crystal & space group & method & result \\
\hline
orthorhombic Cs6O2ClBr & Cmmm, orthorhombic & PBEsol & G_VRH 6.50 GPa; modulus of elasticity (Hill average) 17.36 GPa; ν (Hill average) 0.336; aggregate compressional wave velocity VP 2.445 km/s; polycrystalline transverse sound velocity 1.216 km/s \\
monoclinic Ta4CuAgGa2 & Pm, monoclinic & PET-OMat-S (machine-learned potential) & G_VRH 41.31 GPa; modulus of elasticity (Hill average) 112.1 GPa; ν (Hill average) 0.357; aggregate compressional wave velocity VP 3.825 km/s; polycrystalline transverse sound velocity 1.806 km/s; θD^el 235.5 K \\
hexagonal LuIrAl & P-62m, hexagonal & PET-OMat-S (machine-learned potential) & G_VRH 36.86 GPa; modulus of elasticity (Hill average) 100.7 GPa; elastic stiffness c11 161.2 GPa; elastic stiffness c12 97.25 GPa; elastic stiffness c13 111.8 GPa; elastic stiffness c33 165.4 GPa \\
cubic LiNbRuSi & F-43m, cubic & PBEsol & G_VRH 95.59 GPa; modulus of elasticity (Hill average) 246.2 GPa; elastic stiffness c11 272.7 GPa; elastic stiffness c12 153.8 GPa; elastic stiffness c44 131.4 GPa \\
tetragonal RhAu3Cu4 & I4/mmm, tetragonal & MACE-MPA-0 (machine-learned potential) & G_VRH 44.56 GPa; modulus of elasticity (Hill average) 120.9 GPa; elastic stiffness c11 194.1 GPa; elastic stiffness c12 111.9 GPa; elastic stiffness c13 127.2 GPa; elastic stiffness c33 153.0 GPa \\
ZrRuFeGe & F-43m & optPBE-vdW & G_VRH 84.00 GPa; modulus of elasticity (Hill average) 219.7 GPa; elastic stiffness c11 316.8 GPa; elastic stiffness c12 127.1 GPa; elastic stiffness c44 77.45 GPa; ν (Hill average) 0.308 \\
cubic VNi5 & F-43m, cubic & SevenNet-l3i5 (machine-learned potential) & G_VRH 73.75 GPa; modulus of elasticity (Hill average) 194.2 GPa; elastic stiffness c11 262.8 GPa; elastic stiffness c12 133.3 GPa; elastic stiffness c44 80.44 GPa; ν (Hill average) 0.317 \\
orthorhombic Pt5Ag3 & Amm2, orthorhombic & EAM (force field) & G_VRH 55.64 GPa; modulus of elasticity (Hill average) 152.9 GPa; ν (Hill average) 0.374; aggregate compressional wave velocity VP 3.953 km/s; polycrystalline transverse sound velocity 1.772 km/s; θD^el 240.2 K \\